{"formula": "ordered Mg0.75Cd0.25Te", "sg": "P-43m", "case": "substitutional platinum impurity at the cadmium site (Pt_Cd), alloy with an ordered atomic arrangement", "xc": "r2SCAN+rVV10", "remark": "this charge state isn't settled", "Bader charge on Pt for defect charge state q = +1 [e]": -0.22, "Bader charge on Pt for defect charge state q = 0 [e]": -0.27}
{"formula": "1T-HfS2", "case": "substitutional platinum impurity at the hafnium site (Pt_Hf)", "xc": "r2SCAN+rVV10", "Bader charge on Pt for defect charge state q = 0 [e]": 0.54, "Bader charge on Pt for defect charge state q = -1 [e]": 0.47, "Bader charge on Pt for defect charge state q = -2 [e]": 0.30}
{"formula": "zinc-blende BP", "sg": "F-43m", "case": "interstitial Pt", "xc": "r2SCAN", "Bader charge on Pt for defect charge state q = +2 [e]": -0.56, "Bader charge on Pt for defect charge state q = +1 [e]": -0.53, "Bader charge on Pt for defect charge state q = 0 [e]": -0.60}
{"formula": "GaAl3P4", "sg": "P-43m", "case": "Pt on Al's site, an ordered alloy", "xc": "r2SCAN", "remark": "this charge state isn't settled", "Bader charge on Pt for defect charge state q = +1 [e]": -0.25, "Bader charge on Pt for defect charge state q = 0 [e]": -0.26, "Bader charge on Pt for defect charge state q = -1 [e]": -0.30}
{"formula": "rutile GeO2", "sg": "P42/mnm", "case": "substitutional platinum impurity at the germanium site (Pt_Ge)", "xc": "r2SCAN", "Bader charge on Pt for defect charge state q = +2 [e]": 1.93, "Bader charge on Pt for defect charge state q = +1 [e]": 1.93, "Bader charge on Pt for defect charge state q = 0 [e]": 1.76}